orthorhombic IrSiP (Pmn2$_1$, no. 31); mBJ; calculated electronic band gap 0.19 eV